DFT results

NaInGeSe4 [P21/c] by r2SCAN+rVV10, without spin-orbit coupling, at 300 K → m*_DOS,e 0.28 m_0, valence-band DOS effective mass 3.79 m_0
triclinic Ag1 Cu7 Ga8 O16 [#1], (1 0 -2) facet by r2SCAN (remark: may be polar) → surface energy per unit area 0.97 J m-2
tetragonal Mn2 Ni1 Pt1 Sb2 [#122] by r2SCAN → maximum atomic magnetic moment μ_max 4.00 μ_B, magnetisation μ0M 0.86 T, Fermi-level spin polarization magnitude 48 %, energy of the lowest non-ferromagnetic order relative to the ferromagnetic state 136 meV per magnetic atom
trigonal In2 O9 Sc4 [#165] by r2SCAN → volumetric mass density 5.08 g cm⁻³, decomposition energy (negative if stable) 45 meV/atom, E_coh 6.24 eV/atom